Calculated properties

| crystal | case | method | remark | result |
|---|---|---|---|---|
| amorphous 2:1:3 indium-gallium-zinc oxide | O atom (bonded to 1 Ga and 2 Zn; 2.90 Å from the defect) at interstitial H (charge -1; as a hydroxyl; nearest metals Ga at 2.3 Å, Zn at 2.6 Å, Ga at 2.6 Å, In at 2.8 Å and In at 2.8 Å) | LAK on r2SCAN geometries | such values missed their lab check; a learned potential made the glass; metals trap two of the electrons, and in HSE06 such forms are almost never as stable as charge +1; includes a lasting rearrangement of the glass | quadrupole coupling C_Q of ¹⁷O 3.26 MHz |
| conversion of surface-bound WF6 and AlH2 into surface-bound WF5 and AlH2F on W(110) | - | rev-vdW-DF2 | this method missed its lab check; an adsorbed state has a lower form, perhaps behind a barrier; the path may rise further; only an estimate, as no saddle converged | activation barrier from the separately adsorbed reactants 0.98 eV |